Task: estimate the GGA-PBE result for a lutetium atom occupying an yttrium lattice site in a sheet of YCI (1 of 8 replaced).
Answer: WF 4.42 eV